Computed values

(110)-oriented monoclinic Sr2CaIn2As4 surface in C2/m, d_slab = 8.1 Å | mTASK | ionization potential 3.98 eV
(110)-oriented cubic Na2LiRhH6 surface in Fm-3m, d_slab = 7.6 Å | LAK | ionization potential 5.74 eV
Hf2Zr3Se10 in C2/m, sheet, 1 layer | LDA | ionization potential 5.78 eV
Tl2Pb2Se3 in C2/m, (110) surface, 4.1 Å film | r2SCAN | ionization potential 4.88 eV
(110)-oriented monoclinic WSb2S surface in C2/m, d_slab = 12.5 Å | N12 | ionization potential 4.23 eV
Pb6S5Te in P2/m, (110) surface, 7.3 Å film | PBEsol | ionization potential 5.12 eV
(110)-oriented tetragonal MgHfPt2Sb2 surface in I-42d, d_slab = 4.5 Å | HISS | ionization potential 4.30 eV
(10-10)-oriented rhombohedral MgVN2 surface in R-3m, d_slab = 6.7 Å | HISS (remark: doubtful: this k-mesh is coarse for a metal) | ionization potential 4.99 eV
(10-10)-oriented trigonal CsKNaP surface in P-3m1, d_slab = 9.0 Å | PBEsol | ionization potential 1.93 eV
(001)-oriented orthorhombic SnGe2 surface in Imma, hydrogen-terminated film, 6.0 Å thick | HSE06 | ionization potential 4.77 eV
K5H3F2 in C2/m, (110) surface, 14.6 Å film | HSE06 | ionization potential 4.13 eV
PbSnSe2, neutral Pb on the Sn site in a sheet, calculated in a cell of 36 atoms | rVV10 (remark: doubtful) | ionization potential 5.69 eV
(010)-oriented monoclinic Mg2Cd2HgS5 surface in Cm, d_slab = 4.1 Å | HISS | ionization potential 7.14 eV
(010)-oriented orthorhombic LiSrAs surface in Pnma, d_slab = 9.0 Å | PBEsol | ionization potential 3.11 eV
CsPdBr3 in C2/m, (010) surface, 21.4 Å film | PBEsol | ionization potential 6.06 eV
SmOF in Pnma, (010) surface, 3.7 Å film | r2SCAN | ionization potential 5.65 eV